First-principles data

| compound | symmetry | functional | result | experimental value |
|---|---|---|---|---|
| Sc4Si3 | Cmcm | r2SCAN | calculated density 3.30 g/cm3; energy relative to the most stable decomposition products 67 meV per atom; energy of cohesion 5.07 eV atom⁻¹; N(EF) 0.56 per eV per atom | - |
| LaInSe3 | Pnma | r2SCAN+rVV10 | calculated density 6.54 g/cm3; energy relative to the most stable decomposition products 13 meV per atom; energy of cohesion 4.51 eV atom⁻¹ | LaInSe3 (hexagonal): density = 5.78 g/cm³ (directly measured density, not X-ray) |
| Sr9La6Al6Re4O35 | Immm | r2SCAN | calculated density 6.81 g/cm3; energy relative to the most stable decomposition products 38 meV per atom; energy of cohesion 6.26 eV atom⁻¹ | - |
| YZn2MoO6 | C2/m | r2SCAN | calculated density 5.39 g/cm3; energy relative to the most stable decomposition products 147 meV per atom; energy of cohesion 5.25 eV atom⁻¹ | - |
| AgSc2O2(PO4) | P-1 | r2SCAN+rVV10 | calculated density 4.55 g/cm3; energy relative to the most stable decomposition products 48 meV per atom; energy of cohesion 6.12 eV atom⁻¹ | - |
| CuPI5 | P3 | r2SCAN+rVV10 | calculated density 4.68 g/cm3; energy relative to the most stable decomposition products 68 meV per atom; energy of cohesion 2.18 eV atom⁻¹ | - |
| ZnSnO | Cm | r2SCAN+rVV10 | calculated density 6.41 g/cm3; energy relative to the most stable decomposition products 124 meV per atom; energy of cohesion 3.65 eV atom⁻¹; N(EF) 0.16 per eV per atom | - |
| LiFeAl3As4 | R3m | r2SCAN | calculated density 3.92 g/cm3; energy relative to the most stable decomposition products 113 meV per atom; energy of cohesion 3.63 eV atom⁻¹ | - |
| InGaSe | P-3m1 | r2SCAN+rVV10 | calculated density 5.64 g/cm3; energy relative to the most stable decomposition products 60 meV per atom; energy of cohesion 3.18 eV atom⁻¹; N(EF) 0.09 per eV per atom | - |
| HfMoCo4ZnAl | P4/mmm | r2SCAN | calculated density 9.52 g/cm3; energy relative to the most stable decomposition products 18 meV per atom; energy of cohesion 4.77 eV atom⁻¹; N(EF) 0.25 per eV per atom | - |
| Y3VAl12C12 | P-3m1 | r2SCAN | calculated density 3.86 g/cm3; energy relative to the most stable decomposition products 43 meV per atom; energy of cohesion 5.78 eV atom⁻¹ | - |
| Y4ZrSi | Pbcm | r2SCAN | calculated density 4.62 g/cm3; energy relative to the most stable decomposition products 60 meV per atom; energy of cohesion 4.79 eV atom⁻¹; N(EF) 0.73 per eV per atom | - |
| Sr2SbF | C2/m | r2SCAN | calculated density 4.55 g/cm3; energy relative to the most stable decomposition products 177 meV per atom; energy of cohesion 3.97 eV atom⁻¹ | - |
| YNbO3 | Pca2_1 | r2SCAN | calculated density 5.98 g/cm3; energy relative to the most stable decomposition products -29 meV per atom; energy of cohesion 7.13 eV atom⁻¹ | - |
| FeTiO3F | P2_1 | r2SCAN+U | calculated density 4.38 g/cm3; energy relative to the most stable decomposition products 11 meV per atom | FeTiO3F (rutile, P42/mnm): density = 4.39 g/cm³ (X-ray density, X-ray cell) |
| CaBi2TeSe3 | P3m1 | r2SCAN | calculated density 6.39 g/cm3; energy relative to the most stable decomposition products 5 meV per atom; energy of cohesion 3.29 eV atom⁻¹ | - |
| KBaBi2MnFe3O10 | Imm2 | r2SCAN | calculated density 6.82 g/cm3; energy of cohesion 4.74 eV atom⁻¹ | - |
| ZrO2 (zirconium oxide) | Pbcn | r2SCAN+U | calculated density 5.48 g/cm3 | ZrO2 (monoclinic baddeleyite, P21/c): density = 5850 kg/m³ (298 K) |
| Fe3CrC2O4F12 | Cm | r2SCAN+rVV10 | calculated density 3.21 g/cm3; energy relative to the most stable decomposition products 42 meV per atom; energy of cohesion 4.89 eV atom⁻¹ | - |
| Zn2CoMnO4 | P3m1 | r2SCAN+U | calculated density 5.25 g/cm3; energy relative to the most stable decomposition products 15 meV per atom | - |
| Li3Fe2O5 | Cm | r2SCAN+U | calculated density 4.10 g/cm3; energy relative to the most stable decomposition products 5 meV per atom | - |
| LaCoSi | P4/nmm | r2SCAN | calculated density 6.19 g/cm3; energy relative to the most stable decomposition products -69 meV per atom; energy of cohesion 5.08 eV atom⁻¹; N(EF) 0.30 per eV per atom | - |
| Ti5MoC2N4 | P-3m1 | r2SCAN | calculated density 5.91 g/cm3; energy relative to the most stable decomposition products 45 meV per atom; energy of cohesion 6.75 eV atom⁻¹; N(EF) 0.35 per eV per atom | - |
| WNi3P5 | Pmn2_1 | r2SCAN+rVV10 | calculated density 7.18 g/cm3; energy relative to the most stable decomposition products 103 meV per atom; energy of cohesion 4.93 eV atom⁻¹; N(EF) 0.29 per eV per atom | - |
| FeAl2B2 | P4/mbm | PBEsol | calculated density 4.62 g/cm3; energy relative to the most stable decomposition products 50 meV per atom; N(EF) 0.40 per eV per atom | - |
| Nb2O5 | C2 | r2SCAN | calculated density 5.55 g/cm3; energy relative to the most stable decomposition products 354 meV per atom; energy of cohesion 6.40 eV atom⁻¹ | Nb2O5 (phase not stated): density = 4.55 g/cm³, cohesive energy = 6.79 eV per atom |
| Gd2Ni2O5 | Pmc2_1 | r2SCAN+U | calculated density 7.65 g/cm3; energy relative to the most stable decomposition products 190 meV per atom | - |
| LaSc2NbS6 | P2_1/m | r2SCAN+rVV10 | calculated density 4.21 g/cm3; energy relative to the most stable decomposition products 123 meV per atom; energy of cohesion 5.78 eV atom⁻¹; N(EF) 0.08 per eV per atom | - |
| Mo2Fe2SiAs | Pmc21 | r2SCAN | calculated density 8.32 g/cm3; energy relative to the most stable decomposition products 129 meV per atom; energy of cohesion 4.84 eV atom⁻¹; N(EF) 0.50 per eV per atom | - |
| Bi2CuCoO6 | Cm | r2SCAN+U+rVV10 | calculated density 8.80 g/cm3; energy relative to the most stable decomposition products 92 meV per atom | - |
| TlRuO3 | Fd-3m | r2SCAN | calculated density 8.64 g/cm3; energy relative to the most stable decomposition products 9 meV per atom; energy of cohesion 4.42 eV atom⁻¹; N(EF) 0.27 per eV per atom | - |
| OsNbO4 | Pca2_1 | r2SCAN | calculated density 8.72 g/cm3; energy relative to the most stable decomposition products 71 meV per atom; energy of cohesion 6.33 eV atom⁻¹ | - |